Simulation summary

orthorhombic PdSi by LAK => DOS within ~0.2 eV of EF 0.266 states/eV per atom
TaAl2 (P4/nmm, tetragonal) by PET-OMAD-S (machine-learned potential) => E_f 0.21 eV atom⁻¹